crystal, case, theory, IAO-derived charge of the silicon center [e], IAO partial charge of the leaving silicon atom [e]
"the third transition state in the aqueous cleavage of the Si-Si bond of SiH-Si at a corner of a ten-atom cage cut from silicon and capped with H, as on a (111) face (a cluster model of silicon) by NH2O⁻", "3 further explicit waters, etchant at 1 mol/L, associative path; at this point: H transfer", ωB97M-V/SMD//B3LYP-D4, 0.67, 0.03